FrS2AtO8 (C2/m)
functional: r2SCAN shifted to the HSE06 gap
refractive index extrapolated to infinite wavelength: 1.70
ion-clamped dielectric constant: 2.90
n(589 nm): 1.74
long-wavelength Δn: 0.239
refractive-index anisotropy at 589 nm: 0.273
Abbe value: 27

Rb2MnBr4 (I4/mmm)
functional: r2SCAN+U+rVV10 shifted to the HSE06 gap
refractive index extrapolated to infinite wavelength: 1.75
ion-clamped dielectric constant: 3.05
n(589 nm): 1.78
long-wavelength Δn: 0.008
refractive-index anisotropy at 589 nm: 0.010
Abbe value: 31

Al2SnO4 (Ama2)
functional: r2SCAN shifted to the HSE06 gap
refractive index extrapolated to infinite wavelength: 1.85
ion-clamped dielectric constant: 3.41
n(589 nm): 1.89
long-wavelength Δn: 0.087
refractive-index anisotropy at 589 nm: 0.103
Abbe value: 26

C₁₀H₁₈O₄Sn₂ (#2)
functional: r2SCAN+rVV10 shifted to the HSE06 gap
refractive index extrapolated to infinite wavelength: 1.71
ion-clamped dielectric constant: 2.93
n(589 nm): 1.75
long-wavelength Δn: 0.155
refractive-index anisotropy at 589 nm: 0.179
Abbe value: 27

K₂Te₃V (#2)
functional: r2SCAN+rVV10 shifted to the HSE06 gap
refractive index extrapolated to infinite wavelength: 2.56
ion-clamped dielectric constant: 6.56
n(589 nm): 2.91
long-wavelength Δn: 0.435
refractive-index anisotropy at 589 nm: 0.890
energy at which direct absorption first reaches 1 per micrometre: 1.40 eV

As₂Cu₂Na₃Rb (#6)
functional: r2SCAN shifted to the HSE06 gap
refractive index extrapolated to infinite wavelength: 2.78
ion-clamped dielectric constant: 7.73
n(589 nm): 3.37
long-wavelength Δn: 0.699
refractive-index anisotropy at 589 nm: 1.282
energy at which direct absorption first reaches 1 per micrometre: 1.44 eV

FeNa₂S₄Sn (#82)
functional: r2SCAN+rVV10 shifted to the HSE06 gap
refractive index extrapolated to infinite wavelength: 2.15
ion-clamped dielectric constant: 4.62
n(589 nm): 2.33
long-wavelength Δn: 0.065
refractive-index anisotropy at 589 nm: 0.055
energy at which direct absorption first reaches 1 per micrometre: 2.56 eV

Ca₇IrN₆ (#72)
functional: r2SCAN shifted to the HSE06 gap
refractive index extrapolated to infinite wavelength: 2.88
ion-clamped dielectric constant: 8.32
n(589 nm): 2.26
long-wavelength Δn: 0.767
refractive-index anisotropy at 589 nm: 0.773
energy at which direct absorption first reaches 1 per micrometre: 1.27 eV

AgCsK₂O (#123)
functional: r2SCAN+rVV10 shifted to the HSE06 gap
refractive index extrapolated to infinite wavelength: 2.15
ion-clamped dielectric constant: 4.61
n(589 nm): 2.36
long-wavelength Δn: 0.038
refractive-index anisotropy at 589 nm: 0.102
energy at which direct absorption first reaches 1 per micrometre: 1.39 eV

H₆Ir₂MgTh (#166)
functional: r2SCAN shifted to the HSE06 gap+SOC
refractive index extrapolated to infinite wavelength: 3.55
ion-clamped dielectric constant: 12.6
n(589 nm): 4.61
long-wavelength Δn: 0.093
refractive-index anisotropy at 589 nm: 0.540
energy at which direct absorption first reaches 1 per micrometre: 1.65 eV

I₆PaRb (#12)
functional: r2SCAN+rVV10 shifted to the HSE06 gap
refractive index extrapolated to infinite wavelength: 2.07
ion-clamped dielectric constant: 4.30
n(589 nm): 2.25
long-wavelength Δn: 0.019
refractive-index anisotropy at 589 nm: 0.027
energy at which direct absorption first reaches 1 per micrometre: 2.52 eV

Mo₂O₁₃P₃ (#14)
functional: r2SCAN+U shifted to the HSE06 gap
refractive index extrapolated to infinite wavelength: 1.85
ion-clamped dielectric constant: 3.41
n(589 nm): 2.00
long-wavelength Δn: 0.084
refractive-index anisotropy at 589 nm: 0.124
energy at which direct absorption first reaches 1 per micrometre: 1.07 eV

Mn₂NbO₁₂V₃ (#6)
functional: r2SCAN+U shifted to the HSE06 gap
refractive index extrapolated to infinite wavelength: 2.37
ion-clamped dielectric constant: 5.62
n(589 nm): 2.57
long-wavelength Δn: 0.250
refractive-index anisotropy at 589 nm: 0.343
energy at which direct absorption first reaches 1 per micrometre: 2.33 eV

K3OsO4(OH)2 (P21/m)
functional: r2SCAN shifted to the HSE06 gap
refractive index extrapolated to infinite wavelength: 1.86
ion-clamped dielectric constant: 3.47
n(589 nm): 2.03
long-wavelength Δn: 0.150
refractive-index anisotropy at 589 nm: 0.259
energy at which direct absorption first reaches 1 per micrometre: 2.17 eV

CaMg₂NpO₆ (#146)
functional: r2SCAN shifted to the HSE06 gap
refractive index extrapolated to infinite wavelength: 1.95
ion-clamped dielectric constant: 3.80
n(589 nm): 1.99
long-wavelength Δn: 0.019
refractive-index anisotropy at 589 nm: 0.020
Abbe value: 31

C₁₈H₁₃BrN₂O₂ (#7)
functional: r2SCAN+rVV10 shifted to the HSE06 gap
refractive index extrapolated to infinite wavelength: 1.96
ion-clamped dielectric constant: 3.85
n(589 nm): 2.11
long-wavelength Δn: 0.482
refractive-index anisotropy at 589 nm: 0.681
Abbe value: 5.6

AcH₃O₃ (#176)
functional: r2SCAN shifted to the HSE06 gap
refractive index extrapolated to infinite wavelength: 1.70
ion-clamped dielectric constant: 2.90
n(589 nm): 1.72
long-wavelength Δn: 0.013
refractive-index anisotropy at 589 nm: 0.017
Abbe value: 57

Au₂O₁₆S₄Sr (#70)
functional: r2SCAN shifted to the HSE06 gap
refractive index extrapolated to infinite wavelength: 1.76
ion-clamped dielectric constant: 3.11
n(589 nm): 1.83
long-wavelength Δn: 0.256
refractive-index anisotropy at 589 nm: 0.319
Abbe value: 15

K2TiBr4F2 (C2/m)
functional: r2SCAN+rVV10 shifted to the HSE06 gap
refractive index extrapolated to infinite wavelength: 1.91
ion-clamped dielectric constant: 3.64
n(589 nm): 2.02
long-wavelength Δn: 0.269
refractive-index anisotropy at 589 nm: 0.397
energy at which direct absorption first reaches 1 per micrometre: 2.86 eV

As₂Br₂Rb₅ (#64)
functional: r2SCAN+rVV10 shifted to the HSE06 gap
refractive index extrapolated to infinite wavelength: 2.03
ion-clamped dielectric constant: 4.13
n(589 nm): 2.21
long-wavelength Δn: 0.159
refractive-index anisotropy at 589 nm: 0.184
energy at which direct absorption first reaches 1 per micrometre: 1.36 eV

I₆Na₃Pr (#5)
functional: r2SCAN+rVV10 shifted to the HSE06 gap
refractive index extrapolated to infinite wavelength: 1.93
ion-clamped dielectric constant: 3.74
n(589 nm): 2.00
long-wavelength Δn: 0.008
refractive-index anisotropy at 589 nm: 0.010
Abbe value: 19

Ca₅O₆V (#12)
functional: r2SCAN+U shifted to the HSE06 gap
refractive index extrapolated to infinite wavelength: 1.92
ion-clamped dielectric constant: 3.70
n(589 nm): 1.97
long-wavelength Δn: 0.004
refractive-index anisotropy at 589 nm: 0.005
Abbe value: 25

MnS₃Zr (#11)
functional: r2SCAN shifted to the HSE06 gap
refractive index extrapolated to infinite wavelength: 3.11
ion-clamped dielectric constant: 9.68
n(589 nm): 3.64
long-wavelength Δn: 0.125
refractive-index anisotropy at 589 nm: 0.184
energy at which direct absorption first reaches 1 per micrometre: 1.56 eV

BaGeB2S6 (P1)
functional: r2SCAN shifted to the HSE06 gap
refractive index extrapolated to infinite wavelength: 2.39
ion-clamped dielectric constant: 5.73
n(589 nm): 2.50
long-wavelength Δn: 0.089
refractive-index anisotropy at 589 nm: 0.115
Abbe value: 18